Simulation summary

MgCr5Te3Se5 (Cm); optB88-vdW; calculated band gap: 0.00 eV
In3Se2S (P3m1); r2SCAN+D3(BJ); lattice constant a: 3.974 Å; c-axis length: 24.95 Å
α-Ta; r²SCAN; density of states within about 0.4 eV of the Fermi energy: 1.263 states/eV per atom
In4Au3SnBi (P3m1), Cd replacing In (Cd_In) (site 2 of 4), substitution level 1/16; LDA (remark: doubtful: it includes the strain energy of another functional's geometry); substitution energy: 0.12 eV
TaSi (P213), (001)-oriented surface, slab thickness = 5.0 Å; GGA-PBEsol; work function: 4.05 eV
CsTiO6I (P312), (11-20)-oriented surface, slab thickness = 10.4 Å; r²SCAN; ionization energy: 7.75 eV
Na2AuCoO4 (Amm2), (010) surface, 9.0 Å film; HISS (remark: not the ground state); maximum site-projected spin moment: 1.788 μ_B
LiZnCl3 (C2/m), two-dimensional (2D) nanosheet, 1 ML; optPBE-vdW; EA: 3.36 eV